{"formula": "ZrAgRbSeS2", "sg": "Cmcm", "case": "neutral V_Ag", "xc": "r2SCAN+rVV10", "change of the net moment by a vacancy [μB]": 0.00}
{"formula": "Al2NiFe", "sg": "P4/mmm", "case": "neutral V_Fe", "xc": "r²SCAN", "change of the net moment by a vacancy [μB]": 1.41}
{"formula": "Ta10Ir2Ga3", "sg": "Pnnm", "case": "neutral Ga vacancy", "xc": "r²SCAN", "change of the net moment by a vacancy [μB]": 0.00}
{"formula": "ZrPa4N5", "sg": "I4/m", "case": "neutral V_N", "xc": "PBEsol", "change of the net moment by a vacancy [μB]": 0.00}
{"formula": "Cu3Ag21Si7BO32", "sg": "R3", "case": "neutral V_O", "xc": "r²SCAN", "change of the net moment by a vacancy [μB]": -2.05}
{"formula": "Ba4Ta2S9", "sg": "C2/c", "case": "neutral Ta vacancy", "xc": "r²SCAN", "change of the net moment by a vacancy [μB]": 1}
{"formula": "ordered Hg0.5Cd0.25Zn0.25S", "sg": "I-42m", "case": "neutral V_Zn", "xc": "r²SCAN", "change of the net moment by a vacancy [μB]": 0.00}
{"formula": "Y5AgBi3", "sg": "P63/mcm", "case": "neutral Bi vacancy", "xc": "r²SCAN", "change of the net moment by a vacancy [μB]": 2.87}
{"formula": "Sn3MnO8", "sg": "P2/c", "case": "neutral V_O", "xc": "r2SCAN+rVV10", "change of the net moment by a vacancy [μB]": 0.00}
{"formula": "Ca4SiS2", "sg": "Cmcm", "case": "neutral S vacancy", "xc": "r²SCAN", "change of the net moment by a vacancy [μB]": 0.00}
{"formula": "Li9Zn7N8", "sg": "F-43m", "case": "neutral N vacancy", "xc": "r²SCAN", "change of the net moment by a vacancy [μB]": 0.00}
{"formula": "Zr7RhCdIn", "sg": "P4/mmm", "case": "neutral In vacancy", "xc": "r²SCAN", "change of the net moment by a vacancy [μB]": 3.47}
{"formula": "TaZrSr2O6", "sg": "P21/c", "case": "neutral V_O", "xc": "r²SCAN", "change of the net moment by a vacancy [μB]": 1.9}
{"formula": "W10V2N13", "sg": "P4/mbm", "case": "neutral Vac_N", "xc": "r²SCAN", "change of the net moment by a vacancy [μB]": 0.01}
{"formula": "YNaTe2", "sg": "R-3m", "case": "neutral V_Te", "xc": "r2SCAN+rVV10", "change of the net moment by a vacancy [μB]": 0.00}
{"formula": "Al2FeLi3O6", "sg": "P43212", "case": "neutral V_O", "xc": "r2SCAN+U", "change of the net moment by a vacancy [μB]": -2}
{"formula": "W4Cu2O11Te2", "sg": "Cmcm", "case": "neutral V_O", "xc": "r²SCAN", "change of the net moment by a vacancy [μB]": 0.00}
{"formula": "NiAlO(AsO4)", "sg": "Pnma", "case": "neutral O vacancy", "xc": "r2SCAN+U", "change of the net moment by a vacancy [μB]": 0.00}
{"formula": "AlTe", "sg": "C2/m", "case": "neutral V_Al", "xc": "r2SCAN+rVV10", "change of the net moment by a vacancy [μB]": 0.00}
{"formula": "Sn26Pd27Ti25", "sg": "R3", "case": "neutral V_Sn", "xc": "r²SCAN", "change of the net moment by a vacancy [μB]": 0.00}
{"formula": "Zn10Pt15Mg24", "sg": "R3m", "case": "neutral V_Pt", "xc": "r²SCAN", "change of the net moment by a vacancy [μB]": 0.00}
{"formula": "Sr19SiO20", "sg": "P21", "case": "neutral V_Sr", "xc": "r²SCAN", "change of the net moment by a vacancy [μB]": 0.00}
{"formula": "AgEr2O4", "sg": "Cmce", "case": "neutral V_O", "xc": "r²SCAN", "remark": "4f moments left out", "change of the net moment by a vacancy [μB]": 0.00}
{"formula": "Sr5NaGeSe5", "sg": "Cm", "case": "neutral V_Se", "xc": "r²SCAN", "change of the net moment by a vacancy [μB]": 0.00}
{"formula": "Sc4CaO6", "sg": "Cmcm", "case": "neutral V_O", "xc": "r²SCAN", "change of the net moment by a vacancy [μB]": 0.00}
{"formula": "Cd2SiO4", "sg": "Pnma", "case": "neutral V_Cd", "xc": "r²SCAN", "change of the net moment by a vacancy [μB]": 1.94}
{"formula": "Th5Pt2In4", "sg": "Pbam", "case": "neutral In vacancy", "xc": "r²SCAN", "change of the net moment by a vacancy [μB]": -0.03}
{"formula": "Al4NiFe3", "sg": "P4/mmm", "case": "neutral V_Fe", "xc": "r²SCAN", "change of the net moment by a vacancy [μB]": 2.31}
{"formula": "Zr3Cu4Sn4", "sg": "I-42m", "case": "neutral Cu vacancy", "xc": "r²SCAN", "change of the net moment by a vacancy [μB]": 0.00}
{"formula": "ordered Li2Ge0.5Si0.5O3", "sg": "Pmn21", "case": "neutral V_Ge", "xc": "r²SCAN", "change of the net moment by a vacancy [μB]": 2}
{"formula": "ULi2N2", "sg": "P-3m1", "case": "neutral V_N", "xc": "r2SCAN+D4", "change of the net moment by a vacancy [μB]": 1.44}
{"formula": "ordered Ba0.75Sr0.25HfO3", "sg": "I4/mmm", "case": "neutral V_O", "xc": "r²SCAN", "change of the net moment by a vacancy [μB]": 0.00}